Computed values

reaction of adsorbed RhCl(PF3)2 with adsorbed H to give adsorbed Rh(PF3)2 and adsorbed HCl on Rh(111) pre-covered with 12.7 H atoms per nm², 1.57 nm² of surface per periodic cell by rev-vdW-DF2 → Rh-Cl distance in the transition state (breaking bond) 3.13 Å, Cl-H distance in the transition state (forming bond) 1.35 Å, magnitude of the transition state's imaginary frequency (rigid slab) 24 cm-1, net Bader charge on the adsorbate in the transition state 0.07 e, zero-point correction to the forward barrier -0.03 eV